Calculated properties

At the PBEsol level, GeHf2O6 in C2 shows a mean distance between the hafnium site and the 4 closest atoms of 1.985 Å. At the PBE level, HfCd$_{2}$SiN$_{4}$ in Pc shows a mean distance between the hafnium site and the 4 closest atoms of 2.044 Å. According to PBE, HfSiO$_{4}$ in P2$_{1}$ has a mean distance between the hafnium site and the 4 closest atoms of 1.941 Å. At the PBE level, In$_{2}$GeHfO$_{7}$ in Cm shows a mean distance between the hafnium site and the 4 closest atoms of 1.982 Å. According to PBE, HfSi$_{2}$N$_{4}$ in Cc has a mean distance between the hafnium site and the 4 closest atoms of 2.095 Å. At the PBE level, HfZr$_{3}$O$_{8}$ in I$\bar{4}$2m (at the lattice parameters of Zr$_{3}$GeO$_{8}$) (remark: doubtful) shows a mean distance between the hafnium site and the 4 closest atoms of 2.052 Å.